DFT results

reaction Rh(acac)(cod)* → Rh(cod)* + acac* on Rh(111) precovered with 2.5 CH3 per nm², 1.57 nm² cell, acac: acetylacetonate, cod: 1,5-cyclooctadiene by harmonic transition-state theory on optB88-vdW//rev-vdW-DF2 (remark: the same calculation in rev-vdW-DF2 missed its lab check on clean surfaces' barriers; the layer rearranges into a higher form than its reference, and a lower one may exist; the search may have missed a lower arrangement of the layer; DFT didn't follow the whole path; may be too fast, as any rise to the separated fragments isn't counted) -> log10 of the forward rate constant in s⁻¹ (200 °C) 7.9, log10 of the forward rate constant in s⁻¹ (300 °C) 8.9, log10 of the forward rate constant in s⁻¹ (400 °C) 9.6
CH₃OH* → CH₃O* + H* step on ruthenium(0001) carrying 1.9 preadsorbed 1,3-cyclohexadiene (chd) molecules per nm², 1.59 nm² cell, chd: 1,3-cyclohexadiene by harmonic transition-state theory on optB88-vdW//rev-vdW-DF2 (remark: the same calculation in rev-vdW-DF2 missed its lab check on clean surfaces' barriers) -> log10 of the forward rate constant in s⁻¹ (200 °C) 7.7, log10 of the forward rate constant in s⁻¹ (300 °C) 8.6, log10 of the forward rate constant in s⁻¹ (400 °C) 9.2, log10 of the backward rate constant in s⁻¹ (300 °C, per site at unit coverages) 3.9
SiF₃N(CH₃)₂* → N(CH₃)₂* + SiF₃* on Co/Si-terminated CoSi₂(110) by harmonic transition-state theory on rev-vdW-DF2 (remark: this method missed its lab check on barriers; a lower path, on which other bonds change too, may exist) -> log10 of the forward rate constant in s⁻¹ (200 °C) 5.2, log10 of the forward rate constant in s⁻¹ (300 °C) 6.4, log10 of the forward rate constant in s⁻¹ (400 °C) 7.2, log10 of the backward rate constant in s⁻¹ (300 °C, per site at unit coverages) -1.1, log10 of the reaction probability per collision from the gas (300 °C) -6.9
the reaction SiF4* → SiF3* + F* on Ru/Si-terminated CsCl-type RuSi(110) precovered with 14.4 Si per nm², 0.97 nm² cell by harmonic transition-state theory on rev-vdW-DF2 (remark: this method missed its lab check on clean surfaces' barriers) -> log10 of the forward rate constant in s⁻¹ (200 °C) 1.6, log10 of the forward rate constant in s⁻¹ (300 °C) 3.3, log10 of the forward rate constant in s⁻¹ (400 °C) 4.5, log10 of the reaction probability per collision from the gas (300 °C) -9.9
surface reaction NiCl(ads) → Ni(ads) + Cl(ads) on Al-terminated NiAl(100) by harmonic transition-state theory on r2SCAN+rVV10//rev-vdW-DF2 (remark: the same calculation in rev-vdW-DF2 missed its lab check on barriers) -> log10 of the forward rate constant in s⁻¹ (200 °C) 8.2, log10 of the forward rate constant in s⁻¹ (300 °C) 9.0, log10 of the forward rate constant in s⁻¹ (400 °C) 9.5, log10 of the backward rate constant in s⁻¹ (300 °C, per site at unit coverages) 9.6
reaction IrCp(CO)2* + O* → Ir(CO)2* + cyclo[CH(O)CHCHCHCH]* on Ir(111) by harmonic transition-state theory on RPBE//rev-vdW-DF2 (remark: an adsorbate's ring lies on the surface, and has nearly left its metal; the saddle is only one stage's, and another may be higher; DFT didn't follow the whole path) -> log10 of the forward rate constant in s⁻¹ (200 °C, per site at unit coverages) -0.6, log10 of the forward rate constant in s⁻¹ (300 °C, per site at unit coverages) 1.9, log10 of the forward rate constant in s⁻¹ (400 °C, per site at unit coverages) 3.7
cyclo[CCHCHCHCHCH]_ads → cyclo[CCCHCHCHCH]_ads + H_ads at the Si/Ti-terminated Ti₅Si₃(0001) surface by harmonic transition-state theory on RPBE//rev-vdW-DF2 (remark: the program warned about an electronic state) -> log10 of the forward rate constant in s⁻¹ (200 °C) 7.0, log10 of the forward rate constant in s⁻¹ (300 °C) 8.1, log10 of the forward rate constant in s⁻¹ (400 °C) 8.9, log10 of the backward rate constant in s⁻¹ (300 °C, per site at unit coverages) -8.2
the reaction cyclo[CH(SiI3)CHCHCHCH]* → (Cp)* + SiI3* on Si-terminated HfSi(210) (axes b < c < a) by harmonic transition-state theory on optB88-vdW//rev-vdW-DF2 (remark: the same calculation in rev-vdW-DF2 missed its lab check on barriers; it probably has a faster way to split; further bonds break past the saddle) -> log10 of the forward rate constant in s⁻¹ (200 °C) 9.0, log10 of the forward rate constant in s⁻¹ (300 °C) 9.8, log10 of the forward rate constant in s⁻¹ (400 °C) 10.4, log10 of the reaction probability per collision from the gas (300 °C) 0.0
CH₃C(CH)CH₃* → CH₃C(C)CH₃* + H* on the Si-terminated Mo₅Si₃(110) surface by harmonic transition-state theory on optB88-vdW//rev-vdW-DF2 (remark: the same calculation in rev-vdW-DF2 missed its lab check on barriers) -> log10 of the forward rate constant in s⁻¹ (200 °C) 6.5, log10 of the forward rate constant in s⁻¹ (300 °C) 7.8, log10 of the forward rate constant in s⁻¹ (400 °C) 8.7, log10 of the backward rate constant in s⁻¹ (300 °C, per site at unit coverages) 4.2
scission of surface-bound SiBr₂(CH₃)₂ into surface-bound SiBr₂CH₃ and CH₃ on W(110) by harmonic transition-state theory on r2SCAN+rVV10//rev-vdW-DF2 (remark: the same calculation in rev-vdW-DF2 missed its lab check on barriers; the path may rise further; only an estimate, as no saddle converged; further bonds break past the saddle) -> log10 of the forward rate constant in s⁻¹ (200 °C) 8.0, log10 of the forward rate constant in s⁻¹ (300 °C) 8.8, log10 of the forward rate constant in s⁻¹ (400 °C) 9.3, log10 of the backward rate constant in s⁻¹ (300 °C, per site at unit coverages) -7.2, log10 of the reaction probability per collision from the gas (300 °C) 0.0
CH₂NH* → CHNH* + H* on Al/Cu-terminated η2-CuAl(001) (axes b < c < a) by harmonic transition-state theory on RPBE//rev-vdW-DF2 -> log10 of the forward rate constant in s⁻¹ (200 °C) 7.3, log10 of the forward rate constant in s⁻¹ (300 °C) 8.4, log10 of the forward rate constant in s⁻¹ (400 °C) 9.1, log10 of the backward rate constant in s⁻¹ (300 °C, per site at unit coverages) 10.3, log10 of the reaction probability per collision from the gas (300 °C) 0.0
reaction Al(N(CH3)2)2* → Al(N(CH3)2)* + N(CH3)2* on Al-terminated θ-CuAl2(001) precovered with 13.7 O per nm², 1.46 nm² cell by harmonic transition-state theory on optB88-vdW//rev-vdW-DF2 (remark: the same calculation in rev-vdW-DF2 missed its lab check on clean surfaces' barriers; the surface itself rearranges; the layer rearranges into a lower form than its reference; the layer has a lower arrangement that the search missed; the saddle has no imaginary mode on a rigid slab; counts from the reactant's rearranged layer; may include a further rebuilding of the surface) -> log10 of the forward rate constant in s⁻¹ (200 °C) 11.6, log10 of the forward rate constant in s⁻¹ (300 °C) 11.9, log10 of the forward rate constant in s⁻¹ (400 °C) 12.1
the reaction Pt(PF3)2* → Pt(PF3)* + PF3* on Pt(111) by harmonic transition-state theory on rev-vdW-DF2 (remark: this method missed its lab check on barriers; the barrier may be far too high, as the top wasn't joined to the reactant; no saddle, as the path falls straight to the products) -> log10 of the forward rate constant in s⁻¹ (200 °C) 8.6, log10 of the forward rate constant in s⁻¹ (300 °C) 9.2, log10 of the forward rate constant in s⁻¹ (400 °C) 9.6, log10 of the backward rate constant in s⁻¹ (300 °C, per site at unit coverages) 8.4
AlI₃* dissociation to AlI₂* and I* on the Al/Sc-terminated Al₃Sc(111) surface at a preadsorbed Br coverage of 7.7 nm⁻², 1.16 nm² cell by harmonic transition-state theory on rev-vdW-DF2 (remark: this method missed its lab check on clean surfaces' barriers; may be too fast, as any rise to the separated fragments isn't counted) -> log10 of the forward rate constant in s⁻¹ (200 °C) -3.9, log10 of the forward rate constant in s⁻¹ (300 °C) -1.1, log10 of the forward rate constant in s⁻¹ (400 °C) 0.9, log10 of the reaction probability per collision from the gas (300 °C, if the layer doesn't block it) -12.7
reaction AlH3(N(CH3)3)* → AlH3* + N(CH3)3* on Mo(110) precovered with 3.6 N(CH3)2 per nm², 1.12 nm² cell by harmonic transition-state theory on optB88-vdW//rev-vdW-DF2 (remark: the same calculation in rev-vdW-DF2 missed its lab check on clean surfaces' barriers; the layer rearranges into a higher form than its reference, and a lower one may exist; it may split as it lands; no saddle, and the path may rise further; may be too fast, as any rise to the separated fragments isn't counted) -> log10 of the forward rate constant in s⁻¹ (200 °C) -3.1, log10 of the forward rate constant in s⁻¹ (300 °C) 0.0, log10 of the forward rate constant in s⁻¹ (400 °C) 2.2
reaction ZrCp2Cl2* + H* → ZrCpCl2* + CpH* on Si-terminated ZrSi2(021) (axes c < a < b) by harmonic transition-state theory on rev-vdW-DF2 (remark: this method missed its lab check on barriers; the barrier may be far too high, as the path may not begin at the reactant's lowest pose; DFT didn't follow the whole path) -> log10 of the forward rate constant in s⁻¹ (200 °C, per site at unit coverages) -2.0, log10 of the forward rate constant in s⁻¹ (300 °C, per site at unit coverages) 0.7, log10 of the forward rate constant in s⁻¹ (400 °C, per site at unit coverages) 2.5, log10 of the backward rate constant in s⁻¹ (300 °C, per site at unit coverages) -5.9